Calculated properties

- amorphous InGaZnO4 with 6.9 OH per nm², band of the O-H stretch of OH bonded to Ga and W (one mode per cell) at the reacting site after the step O-WF5* + H2O → O-WF4(OH)* + HF (earlier: WF6 binds at O-H and loses F as HF), 1.2 nm² cell: r²SCAN+rVV10 (remark: one small patch, and a learned potential made the glass; the product may have lower forms) mean bond distance of the stretching bonds 0.963 Å, axial component of the bond's Cartesian interatomic force constant 49.2 eV/Å²
- Si3Ge (P-4m2) with As on 0.521% of the Si sites (1.9×10²⁰ cm⁻³), ordered alloy, periodic array of neutral dopants, site beside 2 Si and 2 Ge, at the undoped r2SCAN lattice, site symmetry mm2, no spin-orbit coupling: LAK on r²SCAN geometries (remark: the same calculation in HSE06 missed its lab check; another form is close in energy, and other methods may prefer it) calculated ΔE_g (undoped host, same electron density, jellium background) 0.002 eV
- amorphous In-Zn oxide (In:Zn = 5:1), In atom (bonded to 5 O; 2.68 Å from the defect) at interstitial H (charge -1; as a hydroxyl; nearest metals Zn at 2.5 Å, In at 2.7 Å, In at 2.9 Å, In at 2.9 Å and In at 3.1 Å): HSE06 on r²SCAN geometries (remark: such values missed their lab check, which had only other elements; a learned potential made the glass; it may ionize in a larger cell; metals trap two of the electrons, and in HSE06 such forms are almost never as stable as charge +1; includes a lasting rearrangement of the glass) nuclear quadrupole interaction constant C_Q(¹¹⁵In) 337 MHz
- an O vacancy near the interface of amorphous HfO2 on amorphous In2O3, 3.7 Å into the amorphous In2O3 from interface 1, at a site bonded to 3 In: DFT-HSE06 (remark: one site in one model) total spin magnetic moment (q = 0) 0.00 μB, shortest In···In separation across the vacancy, charge state 0 2.93 Å
- reactant complex (RC) of WOCl4 + CH3C(O)OH → WO(CH3C(O)O)Cl3 + HCl, a gas-phase protolysis, calculated as a singlet: ωB97M-V//ωB97X-D3(BJ) (remark: not checked against measurements) enthalpy relative to the separated reactants at 298 K -81.1 kJ mol⁻¹
- amorphous 1:3:2 indium-gallium-zinc oxide, Zn atom (neighbours O at 1.95, 2.01 and 2.08 Å; H at 1.63 Å; nearest metal Zn at 2.64 Å; 1.63 Å from the defect) at an O vacancy holding one H (charge +1; as H on metal; the missing O was bonded to 1 Ga and 3 Zn; nearest metals Zn at 1.9 Å, Zn at 1.9 Å, Ga at 2.4 Å, Zn at 3.0 Å and Ga at 3.4 Å): DFT-r2SCAN (remark: not checked against measurements; a learned potential made the glass; without the cell's charged background, about 0.2 eV higher per unit of positive charge; with the core hole its sign may differ) Zn 1s binding energy shift in the initial-state approximation, relative to the Zn mean in the pristine film 0.94 eV, initial-state zinc 1s core-electron binding energy minus that of the same atom without the defect 0.28 eV
- the first transition state in the aqueous cleavage of the Si-Si bond of Si(OH)3-SiH2SiH3 (a cluster model of silicon) by HF2⁻, 3 further explicit waters, etchant at 1 mol/L, associative path; at this point: Si-F forms: ωB97M-V/SMD//B3LYP-D4 WBI of the Si–Si bond to the leaving group 0.88, IAO charge on the central Si atom 1.55 e, partial charge on the leaving silicon from intrinsic atomic orbital analysis 0.12 e, Wiberg bond index of the forming Si–F bond 0.17
- interstitial C near the interface of amorphous HfO2 on amorphous InGaZn4O7, 4.3 Å into the amorphous HfO2 from interface 1, bonded to 3 O at charge +4, bonded to 1 Hf + 2 O at charge +2, Fermi level at the VBM of amorphous InGaZn4O7, against graphite: DFT-r2SCAN (remark: one site in one model; includes a wider rearrangement of the stack; not converged with the cell's size; not checked against measurements) E^f (q = +4) -5.49 eV, E^f (q = +3) -2.34 eV
- Al2Au (space group Fm-3m), free-standing [110] nanowire (d = 0.47 nm), wire stoichiometry Al3Au, 4 atoms in the 1D unit cell: DFT-r2SCAN fraction of bulk bonds broken in the ideal cut (bond cutoff 3.12 Å) 58 %, share of atoms with fewer nearest neighbours than in the bulk (ideal cut) 100 %
- hydrogen-terminated silicon (110) with one Si-H bond per top-layer atom, etch step (*Si)(*SiH)2SiH + H2O(g) + H2O(g) → (*SiH)2SiH(OH) + *SiH + H2O(g) (H2O breaking the Si-Si back bond, with a second H2O as the proton's relay), cell area 1.25 nm²: r²SCAN+rVV10 zero-point vibrational energy (ZPVE) correction to the coadsorption energy of the two unreacted molecules 0.12 eV, ΔZPE of reaction (isolated reactants to isolated products) -0.01 eV
- polar orthorhombic Hf0.5Zr0.5O2 (space group Pca2_1) with 3.12% of the cations replaced by Ge and 3.12% by Ce, stress-free boundary conditions, one quasirandom Hf15Zr15GeCeO64 simulation cell, whole-cell polarization switching that swaps polar and spacer layers: DFT-r2SCAN (remark: not checked against measurements) E_reversed − E_initial (dopants fixed in place) 1.6 meV per formula unit, switched charge density along c divided by two (P_s) 46.5 μC cm⁻²
- CCTBA on a clean Ta(110) surface, molecular adsorption, coverage 0.81 nm⁻²: rev-vdW-DF2 (remark: partly dissociated, with a bond stretched by over 18%; at best metastable, as a reacted form is lower in r2SCAN+rVV10) shortest interfacial C-Ta bond, adsorbate C to substrate Ta 2.12 Å
- GaN(10-10), with one OH on each top Ga and one H on each top N, band of the antisymmetric Ga-N stretch of NH bonded to three Ga (mixed with the Ga-O stretch of OH bonded to Ga; 11 modes per cell), 1.0 nm² cell: DFT-PBEsol mean bond distance of the stretching bonds 1.946 Å
- In-Ga-O in the amorphous phase (In:Ga at. ratio 1:2), In atom (bonded to 5 O; 1.99 Å from the defect) at an O vacancy (charge +2; the missing O was bonded to 2 In and 2 Ga; nearest metals In at 2.0 Å, Ga at 2.3 Å, Ga at 2.4 Å, In at 2.5 Å and In at 3.5 Å): HSE06 on r²SCAN geometries (remark: such values missed their lab check, which had only other elements; a learned potential made the glass; the sign means little, as η is near 1) nuclear quadrupole interaction constant C_Q(¹¹⁵In) -248 MHz
- In-Ga-O in the amorphous phase (In:Ga at. ratio 2:1), O atom (bonded to 2 In and 1 Ga; 2.70 Å from the defect) at interstitial H (charge -1; as a hydroxyl; nearest metals Ga at 2.4 Å, In at 2.5 Å, In at 2.7 Å, In at 2.9 Å and In at 3.0 Å): DFT-r2SCAN (remark: not checked against measurements; a learned potential made the glass; the structure isn't a minimum in HSE06; it may ionize in a larger cell; metals trap two of the electrons, and in HSE06 such forms are almost never as stable as charge +1; without the cell's charged background, about 0.2 eV higher per unit of positive charge; with the core hole its sign may differ) O 1s binding energy shift in the initial-state approximation, relative to the O mean in the pristine film -0.06 eV, initial-state oxygen 1s core-electron binding energy minus that of the same atom without the defect 0.06 eV
- amorphous Al2O3 with 7.2 OH per nm², intact adsorbed Hf(MeCp)2Me(OMe), coverage 0.45 per nm²: r²SCAN on r²SCAN+rVV10 geometries (remark: one small patch, and a learned potential made the glass; the surface is metastable, as it has a lower form; a bond of the surface opens) change in the vacuum energy level from the adsorbate-free to the adsorbate-covered surface -0.14 eV